First-principles data

Compound & Method & Remark & Nearest-neighbour Zn_ads–W_surf distance [Å] & Nearest-neighbour O_ads–W_surf distance [Å] & Zn-O bond length of the adsorbed species [Å] \\
\hline
ZnO adsorbed on W(110) & rev-vdW-DF2 & some starts fell apart, so it may be short-lived & 2.73 & 1.81 & 2.09 \\